Computed values

transition-state theory on optB88-vdW//r2SCAN+rVV10 (no better than guessing on published processes) run on bare W(110) versus amorphous Si3N4 with 4.3 NH2 and 4.3 NH per nm², initial uptake of Mo(CO)6 after the inhibitor benzaldehyde (100 Pa; a layer with a one-molecule gap in each cell wherever it stays), precursor at 10 Pa (remark: r2SCAN+rVV10 missed its lab check on sticking probabilities; first steps on ideal surfaces, not a film's selectivity; one patch of a glass that a learned potential made; the slab has a lower form; this approach missed its lab check on selectivity; uptake on W(110) may be too high) finished: orders of magnitude by which uptake on W(110) is faster than on Si3N4 at 150 °C = 10.4, orders of magnitude by which uptake on W(110) is faster than on Si3N4 at 250 °C = 9.2, orders of magnitude by which uptake on W(110) is faster than on Si3N4 at 350 °C = 8.4